Simulation summary

According to DD-PBE0 on HSE06 geometries, Fe on the Al site in α-Al2O3 (#167) (charge +1, spin 1, about C1 symmetry, nucleus: Al with 6 O at 1.84 to 1.99 Å, 2.81 Å from the atom with the most spin) (remark: the isotropic part lacks core polarization) has an isotropic ²⁷Al HFCC of 5.63 MHz and a ²⁷Al dipolar hyperfine coupling b (A_∥ = a_iso + 2b) of 1.16 MHz.

At the PBEsol on HSE06 geometries level, P on the N site in 2H-AlN (charge +3, spin 1/2, about C1 symmetry, nucleus: Al with 3 N at 1.82 to 1.87 Å and 1 P at 2.22 Å, 2.22 Å from the atom with the most spin) (remark: a lower, rearranged state exists; the isotropic part lacks core polarization) shows an isotropic ²⁷Al HFCC of -10.9 MHz and a ²⁷Al dipolar hyperfine coupling b (A_∥ = a_iso + 2b) of -0.14 MHz.